At the MACE-MPA-0 (machine-learned potential) level, Sc2Ru2Al (Immm) shows a volume of 17.6 Å³ per atom.

At the rVV10 level, TaNbPt2S6Se2 (Cm) (-3% biaxial strain in the (001) plane) shows a volume of 19.6 Å³ per atom.

At the PET-OMat-S (machine-learned potential) level, K2Rb2SSe (P4mm) shows a volume of 37.8 Å³ per atom.

According to DFT-r2SCAN, 4H-GeC (P63mc) has a volume of 11.9 Å³ per atom.